r2SCAN run on ordered Tl3Si0.5Ge0.5F7 (space group Cmmm) finished: longest Si bond length in the first coordination shell = 1.701 angstrom